Calculated properties

MnP-type CrP in Pnma, (001) surface, 5.9 Å film by GGA-PBE (remark: doubtful) → mean distance to the nearest neighbour 2.287 Å, distance between the film's outermost nuclei 5.074 Å, shortest distance between two atoms 2.272 Å
W2MoSi6 in #12, (001) slab, 13.4 Å thin film by GGA-PBE → mean distance to the nearest neighbour 2.558 Å, distance between the film's outermost nuclei 12.55 Å, shortest distance between two atoms 2.457 Å
δ-WN, (11-20) slab, 5.7 Å thin film by LDA → mean distance to the nearest neighbour 2.070 Å, distance between the film's outermost nuclei 4.055 Å, shortest distance between two atoms 2.048 Å
Ti3CrN4 in C2/m, (010) surface, 7.4 Å film by GGA-PBEsol → mean distance to the nearest neighbour 1.980 Å, distance between the film's outermost nuclei 5.925 Å, shortest distance between two atoms 1.888 Å
moncheite (PtTe2), (10-10) slab, 3.5 Å thin film by GGA-PBEsol → mean distance to the nearest neighbour 2.614 Å, distance between the film's outermost nuclei 1.696 Å, shortest distance between two atoms 2.614 Å
HfZrO4 in P21, (001) surface, 10.6 Å film by GGA-PBE → mean distance to the nearest neighbour 2.046 Å, distance between the film's outermost nuclei 9.799 Å, shortest distance between two atoms 1.928 Å
In4TeSeS2 in #6, sheet, 1 layer thick by r2SCAN+D3(BJ) → mean distance to the nearest neighbour 2.613 Å, height between the outermost atoms 5.435 Å, lattice constant a 4.019 Å, lattice constant b 6.935 Å
SrSnP in #129, (100) slab, 4.3 Å thin film by GGA-PBEsol → mean distance to the nearest neighbour 2.587 Å, distance between the film's outermost nuclei 2.067 Å, shortest distance between two atoms 2.437 Å